DFT results

[r2SCAN+rVV10] clean (110) surface of molybdenum, reaction MoCl5 → MoCl4* + Cl* at a full inhibitor layer of benzotriazole (bound by benzotriazole → C6H5N3*; 2.0 per nm²), supercell area of 1.54 nm² (remark: not checked against measurements; the inhibitors move aside, over an unknown barrier): reaction energy (from the separated reactants to the adsorbed products) = -4.53 eV
[optB88-vdW//rev-vdW-DF2] reaction NH* → H* + N* on Mo/N-terminated β-Mo2N(001) (remark: not checked against measurements): reaction energy (each species adsorbed separately) = -0.01 eV